Calculated properties

Sc(N(CH3)2)3 adsorbed on Al/Sc-terminated Al3Sc(111) precovered with 3.4 CH3CH(CH2)CH3 per nm², 2.03 nm² cell; rev-vdW-DF2 (remark: a rough estimate, and no saddle; the path's top lies elsewhere); molecular penetration barrier of the covering layer, gas-phase reference 0.69 eV
Al(CH3CH(CH2)CH3)3 adsorbed on Al/Ni-terminated NiAl(110) precovered with 1.2 iPr-amd per nm², 1.64 nm² cell, iPr-amd: N,N'-diisopropylacetamidinate; RPBE//rev-vdW-DF2 (remark: a rough estimate, and no saddle; the path's top lies elsewhere); molecular penetration barrier of the covering layer, gas-phase reference 5.32 eV
WBr5 adsorbate on a tetragonal WSi2(112) slab with Si termination and a pre-existing Cl adlayer of 6.4 atoms nm⁻², A = 1.24 nm²; r2SCAN+rVV10//rev-vdW-DF2 (remark: the layer has a lower arrangement that the search missed; may include a further rebuilding of the surface; a rough estimate, and no saddle); molecular penetration barrier of the covering layer, gas-phase reference 0.50 eV
SiH3N(CH3)2 adsorbed on Ni/Si-terminated NiSi(111) precovered with 1.9 Me-amd per nm², 1.54 nm² cell, Me-amd: N,N'-dimethylacetamidinate; rev-vdW-DF2 (remark: the search may have missed a lower arrangement of the layer; a rough estimate, and no saddle); molecular penetration barrier of the covering layer, gas-phase reference 0.12 eV